First-principles data

Compound & Symmetry & Method & Modulus of rigidity [GPa] & Young's modulus E [GPa] \\
\hline
Sc2Fe2RuAl & Cmcm & r²SCAN & 57 & 148 \\
Ti21Ge11 & Amm2 & r²SCAN & 80 & 200 \\
orthorhombic CoHoC$_2$ & Amm2 & r²SCAN & 106 & 268 \\
tetragonal Pd$_5$La$_2$Si$_2$ & P4/mmm & r²SCAN & 41 & 112 \\
cubic Ni$_3$LiO$_4$ & Pm$\bar{3}$m & r²SCAN & 107 & 274 \\
LaAlBr6 & Pnna & r²SCAN & 3 & 8 \\
tetragonal GaCu$_2$BTe$_4$ & I$\bar{4}$2m & r2SCAN+rVV10 & 33 & 85 \\
Gd5Rh11 & P3m1 & r²SCAN & 50 & 136 \\
monoclinic Bi$_8$MgCa$_{15}$I$_8$ & Pc & r2SCAN+rVV10 & 18 & 44 \\
hexagonal Ta$_9$As$_2$S$_6$ & P$\bar{6}$2m & r²SCAN & 67 & 169 \\
cubic VAg$_3$S$_4$ & P$\bar{4}$3m & r²SCAN & 9 & 25 \\
monoclinic Ir$_4$Mn & P2$_1$/c & r²SCAN & 184 & 459 \\
rhombohedral HgMgO$_2$ & R$\bar{3}$m & r²SCAN & 29 & 81 \\
triclinic Bi$_{17}$GdAs$_6$Te$_{17}$S & P1 & r2SCAN+rVV10 & 18 & 45 \\
trigonal Sc$_6$Rb$_2$Se$_6$S$_3$ & P$\bar{3}$1m & r²SCAN & 21 & 53 \\
LiAgCdAl2S5 & C222 & r2SCAN+rVV10 & 21 & 55 \\
tetragonal Co$_5$Fe$_4$LaSi$_4$ & I4/mcm & r²SCAN & 77 & 198 \\
orthorhombic RbPbCl$_3$ (rubidium lead trichloride) & Pnma & r2SCAN+rVV10 & 7 & 20 \\
V-phase AlSc$_2$Si$_2$ & - & GGA-PBEsol & 80 & 192 \\
Ir8Ge7B & Pm & r²SCAN & 75 & 198 \\
Lu3As5O12 & R3 & r²SCAN & 44 & 109 \\
cubic Al$_{12}$Ba$_8$NaSbO$_{24}$ & Pm$\bar{3}$m & r²SCAN & 45 & 117 \\
trigonal TaZrAlO$_6$ & P321 & r²SCAN & 107 & 278 \\
rhombohedral OsAgO$_3$ & R$\bar{3}$c & r²SCAN & 81 & 217 \\